DFT results

| Formula | Symmetry | System | Method | Remark | Result |
|---|---|---|---|---|---|
| GaSnNbO6 | P-421m, no. 113 | - | r2SCAN with the gap of HSE06, with independent particles | - | film's extinction coefficient k at 193 nm 1.22; film's refractive index n at 193 nm 2.09 |
| InGa2AlSb4 | P-42m, no. 111 | - | r2SCAN+rVV10 | - | bulk modulus 53 GPa |
| TaBP2O9 | P2/c, no. 13 | - | HSE | - | theoretical band gap 5.5 eV |
| MgSn4Sb | P6/mmm, no. 191 | - | r2SCAN+rVV10 | - | density 6.51 g/cm³; energy above competing phases 149 meV/atom; cohesive energy 3.07 eV/atom; states at Fermi level 0.47 per eV per atom |
| Hf2Zr3C3 | P63/mmc | - | r²SCAN | - | spin polarisation of the current, negative for the minority spin 0.00 %; lowest plasma frequency of any direction 1.97 eV; highest plasma frequency of any direction 2.80 eV; resistivity times mean free path 26.7 10⁻¹⁶ Ω m²; resistivity times mean free path, along the best axis 23.1 10⁻¹⁶ Ω m²; resistivity times mean free path, along the worst axis 38.9 10⁻¹⁶ Ω m² |
| Ni2RuAl3 | P4/mmm, no. 123 | - | r²SCAN | - | shear modulus 108 GPa; Young's modulus 272 GPa |
| Zr6In2N | Fm-3m, no. 225 | - | Meep, on r2SCAN | - | wire-grid extinction ratio at 365 nm 24.9 dB; wire-grid transmittance at 365 nm 66 % |
| Rb6NaYZr2As6 | Ibam, no. 72 | - | r²SCAN | - | density 3.64 g/cm³; energy above competing phases 19 meV/atom; cohesive energy 3.27 eV/atom |
| BaAlGe | P63/mmc | - | PBEsol with the coupling to phonons | - | Sommerfeld coefficient γ 7.93 mJ/(mol K²) |
| CrGeRuO6 | P42nm, no. 102 | - | r2SCANh | - | largest atomic moment 2.31 μB; magnetisation 0.00 T |
| Ba3ZnTe2S3 | P63/m, no. 176 | - | r2SCAN+rVV10 | - | net moment 0.0 μB per atom |
| Rb3NaEr2(IO3)F9 | R3m, no. 160 | gap: G0W0 | the Bethe-Salpeter equation (on r2SCAN's bands, from G0W0's gap) | 4f levels left out | theoretical photon energy of the first bright exciton (counted from G0W0's gap) 6.05 eV |